Simulation summary

| Compound | Theory | Remark | Dissociation energy at 0 K [eV] |
|---|---|---|---|
| gas-phase dissociation NbCl5(SMe2)⁻ → NbCl5⁻ + Me2S | ωB97M-V//ωB97X-D3(BJ) | not checked against measurements | 0.62 |